At the B3LYP-D4/C-PCM with no outer waters level, the neutral complex [WO(C$_{2}$O$_{4}$)(OH)$_{2}$(H$_{2}$O)] in water (distorted octahedral, singlet, ligand bound by 2 carboxyl O; ligand, in any protonation state: oxalate) shows a W–O(carboxy) bond length, shortest of 2.032 Å, a maximum bond length d(W–O) to the ligand's carboxyl oxygen of 2.043 Å, a bond length R(W–O$_{oxo}$) of 1.703 Å, a minimum tungsten–oxygen bond length to an OH ligand of 1.872 Å, a longest W–OH bond length of 1.878 Å and a distance between tungsten and the coordinated water oxygen of 2.351 Å.